First-principles data

Task: estimate the PBEsol result for neutral Ca_Co in double perovskite Ca₂CoTeO₆ (calculated in a cell of 40 atoms) (remark: doubtful: the result may have an error that comes from the set-up or the analysis).
Answer: calculated largest E_g near the Fermi energy 0.395 eV

Task: estimate the r²SCAN result for Bi_Sc (next to 3 Sb, 2 Sc and 3 Te) in Sc₁₀Sb₃Te₃ (P6̄2m) (1 out of 20).
Answer: near-Fermi-level density of states (DOS, window half-width ≈ 0.4 eV) 0.758 states/eV per atom

Q: What does rVV10 give for As_S (site 6 of 7) in MgCd₂Zn₄S₇ (Cm) (1 out of 14) (remark: doubtful: it includes the strain energy of another functional's geometry)?
A: The energy of substitution is 2.71 eV.

Task: estimate the HSE06 result for the (112̄0) facet of CsPo (P6₃/mmc) (6.2 Å slab) (remark: doubtful: it includes the strain energy of another functional's geometry).
Answer: surface energy per unit area 0.17 J/m2

Q: What does r²SCAN give for Mg_Ti in Ti₂Pd₂InGa (P6̄m2) (1 out of 12)?
A: The a-axis length is 4.534 Å, the lattice parameter c is 5.498 Å, the average distance from the impurity site to the 14 nearest atoms is 2.965 Å and the change in average atomic volume is 0.668 %.

Q: What does r²SCAN give for the (110) surface of V5Mo (C2/m) (11.0 Å film)?
A: The E_vac − E_F is 3.91 eV.

Task: estimate the PBEsol result for the (11-20) surface of Hg2Zn2S3Te (P3m1) (8.1 Å film).
Answer: electron affinity (EA) 4.26 eV

Q: What does r²SCAN give for C substituting for O in LaYSbO2 (I4mm) (1 in 10)?
A: The a-axis length is 3.955 Å, the lattice parameter c is 13.94 Å, the average distance from the impurity site to the 4 nearest atoms is 2.300 Å and the change in average atomic volume is 2.395 %.

Task: estimate the r²SCAN+SOC result for NbPdGe (Pnma).
Answer: V/N 15.9 Å³ per atom

Q: What does r²SCAN+D3(BJ) give for the (100) facet of CsPbCl₂Br (P4/mbm) (7.7 Å slab)?
A: The VBM depth below vacuum is 6.26 eV.

Q: What does PET-OMat-S (machine-learned potential) give for neutral v_Si (14-fold site) in ZrTiGeSi₃ (C222₁) (supercell size: 36 atoms, reference: pure elements)?
A: The E_f is 1.97 eV.

Q: What does r²SCAN+rVV10 give for As substituting for Se (site 1 of 5) in Ge8SSe7 (Cm) (1 in 14)?
A: The a-axis length is 9.038 Å, the cell length b is 7.509 Å, the lattice parameter c is 10.86 Å, the average distance from the impurity site to the 3 nearest atoms is 2.509 Å and the change in average atomic volume is -1.149 %.

Q: What does SevenNet-0 (machine-learned potential) give for LaUAs2 (P4/mmm)?
A: The V/N is 26.9 Å³ per atom.

Q: What does BEEF-vdW give for W substituting for Cr in MoCr4Pt (F-43m) (1 in 16)?
A: The energy of substitution is 0.60 eV.

Q: What does HSE03 give for the (101) surface of BaGd2PdO5 (P4/mbm) (8.7 Å film)?
A: The net spin moment is 1.56 μB per atom.

Q: What does r²SCAN+SOC give for Nb₅Mo (P4/mmm)?
A: The calculated energy band gap is 0.00 eV.

Q: What does r²SCAN+D4 give for the (11-20) surface of NaO (P63/mmc) (7.4 Å film)?
A: The surface energy per unit area is 0.83 J/m2.

Q: What does WC give for AgCu₃ (C2/m)?
A: The near-Fermi-level density of states (DOS, window half-width ≈ 0.4 eV) is 0.297 states/eV per atom.

Task: estimate the PBEsol result for the (110) facet of L21 MnCu₂Al (4.1 Å slab).
Answer: near-Fermi-level density of states (DOS, window half-width ≈ 0.2 eV) 0.546 states/eV per atom and largest on-site spin moment 3.822 μ_B

Q: What does r²SCAN give for Pd substituting for Sb (site 2 of 3) in SbTe (P-3m1) (1 in 24) (remark: doubtful: it includes the strain energy of another functional's geometry)?
A: The energy of substitution is 0.12 eV.

Task: estimate the r²SCAN result for KTlSe₃ (Cmc2₁).
Answer: formation energy per atom -0.63 eV per atom

Experimentally, Cu3N (Pm-3m) has an optical gap of 1.92 eV (anti-ReO3, UV-vis absorption).
Task: estimate the r²SCAN result for Cu₃N (copper(I) nitride) (Pm3̄m).
Answer: calculated energy band gap 0.27 eV

Task: estimate the PBEsol result for Cl_N in w-boron nitride (P6₃mc) (1 out of 36) (remark: doubtful).
Answer: energy of substitution 12.69 eV

Task: estimate the PBEsol result for a thin (110)-oriented layer of MgYAuAg (slab thickness of about 7 Å).
Answer: near-Fermi-level density of states (DOS, window half-width ≈ 0.2 eV) 0.632 states/eV per atom

Q: What does PBEsol give for neutral v_Al in Hf₃RhCo₂Al₃ (P31m) (supercell size: 27 atoms, reference: pure elements)?
A: The E_f is 2.52 eV.

Q: What does TASK give for Al6AsP5 (R3)?
A: The calculated energy band gap is 2.93 eV.

Task: estimate the MACE-MPA-0+D3(BJ) (machine-learned potential) result for CaMgP₂Te₅Se (P1).
Answer: formation energy per atom -0.47 eV per atom

Q: What does r²SCAN+D3(BJ) give for a sheet of BiSbTe2Se (remark: doubtful: it includes the strain energy of another functional's geometry)?
A: The mixing energy relative to isostructural BiSbTe₃ and BiSbSe₃ sheets is 17.51 meV atom⁻¹.

Q: What does HSE12 give for Ba4Sc3O10 (I4/mmm)?
A: The near-Fermi-level density of states (DOS, window half-width ≈ 0.4 eV) is 0.567 states/eV per atom.

Task: estimate the r²SCAN result for the (101) surface of AgF2 (I4/mcm) (11.1 Å film) (remark: doubtful: the cells may differ in a second way, such as a distortion that only some of them made, so their differences needn't come from the stated change).
Answer: E_vac − E_F 6.72 eV

Task: estimate the r²SCAN result for a thin (100)-oriented layer of Mn₂Hg₅ (slab thickness of about 10 Å).
Answer: net spin moment 1.19 μB per atom

Task: estimate the PBEsol result for neutral v_N in U₂N₂Te (P3̄m1) (calculated in a cell of 30 atoms).
Answer: average outward displacement of the defect's nearest neighbors 0.072 Å and largest displacement magnitude among host-lattice atoms 0.081 Å